DFT results

low-density amorphous structure of InGaZnO4 at 4.75 grams per cubic centimetre, In atom (with a share of the trapped electrons; neighbours O at 2.13, 2.13 and 2.22 Å; nearest metal Zn at 2.64 Å; 1.95 Å from the defect) at an O vacancy holding one H (charge -1; as H on metal; the missing O was bonded to 1 In, 1 Ga and 1 Zn; nearest metals In at 2.0 Å, Zn at 2.0 Å, Ga at 2.0 Å, Ga at 3.0 Å and Zn at 3.7 Å); r2SCAN ΔSCF (remark: not checked against measurements; a learned potential made the glass; it may ionize in a larger cell; metals trap two of the electrons, and in HSE06 such forms are almost never as stable as charge +1; without the cell's charged background, about 0.2 eV higher per unit of positive charge); In 3d core-level shift (CLS) from the mean In binding energy in the pristine film -1.16 eV